Formula & Symmetry & System & Method & Remark & Result & experimental value \\
\hline
MgMnMo2O8 & P2 & +1% biaxial strain parallel to (010) & HSE06 & - & distance from O to its farthest first-shell neighbor 2.184 Å; strain perpendicular to the (010) plane -0.892 % & - \\
AlB4Sb5 & Imm2 & - & HSE06 & doubtful: it includes the strain energy of another functional's geometry & ΔEf 0.30 eV/atom & - \\
WMo2Ni & R-3m & - & vdW-DF-cx & doubtful: it includes the strain energy of another functional's geometry & ΔEf 0.32 eV/atom & - \\
Y2TaNbO8 & P2 & - & PBEsol & - & ΔEf -3.34 eV/atom & - \\
CrSb2O6 & P4_2/mnm & - & PBEsol+DMFT & - & largest local d moment surviving at long times in the paramagnet 2.948 Bohr magnetons; maximum equal-time d-shell moment 3.087 Bohr magnetons & - \\
C54 titanium digermanide & - & +1% (010) biaxial strain, out-of-plane dimension fixed & PBEsol & - & density of electronic states g(E) within roughly 0.2 eV on either side of the Fermi level 0.371 states/eV per atom; E(ε) − E(0) 3.529 meV per atom; mean in-plane stress σ∥ (positive = tensile) 3.556 GPa & - \\
CaCuTiH6 & F-43m & - & PET-OMat-S (machine-learned potential) & - & frequency of the lowest Γ-point optical mode (negative values denote imaginary frequencies) -280.9 cm⁻¹ & - \\
NbCoCu4 & F-43m & - & HSE06 & doubtful: a missing or small moment may come from starting with too little spin, or none & density of electronic states g(E) within roughly 0.2 eV on either side of the Fermi level 0.158 states/eV per atom; VRH shear modulus G 52.71 GPa; Young's modulus (Voigt–Reuss–Hill average) 144.0 GPa; elastic constant C11 293.8 GPa; elastic constant C12 121.2 GPa; elastic constant C44 37.46 GPa & - \\
xenon & P6_3/mmc & - & r²SCAN+D3(BJ) & - & elastic constant C13 1.16 GPa; elastic constant C33 6.34 GPa; elastic constant C44 1.56 GPa; Poisson's ratio from the Hill-averaged bulk and shear moduli 0.240 & - \\
BaTlO3 & Pm-3m & - & r2SCAN & - & bulk modulus K 111 GPa & - \\
arsenic selenide & - & ultrathin sheet & r2SCAN & - & frequency of the lowest Γ-point optical mode (negative values denote imaginary frequencies) 30.76 cm⁻¹ & - \\
zincblende indium nitride & - & pressurized to 10 GPa & B3LYP & - & theoretical energy band gap 1.06 eV & InN (zincblende, F-43m) at ambient pressure: band gap 0.61 eV (direct) \\
AgAuNiSn & P3m1 & - & MACE-MPA-0 (machine-learned potential) & - & elastic constant C11 69.44 GPa; elastic constant C12 69.45 GPa; elastic constant C13 89.74 GPa; elastic constant C33 141.0 GPa; elastic constant C44 33.24 GPa & - \\
C8H6N2O2Te4 & P-1 & pressurized to 2 GPa & rVV10 & - & atomic volume 13.1 Å³ per atom & - \\
C10H8BrNO2S & P-1 & - & rVV10 & - & bulk modulus K 12 GPa & - \\
BaPb3S4 & P4/mmm & - & AM05 & without LO-TO splitting & highest phonon wavenumber at q = 0 (without LO–TO splitting) 235 cm⁻¹ & - \\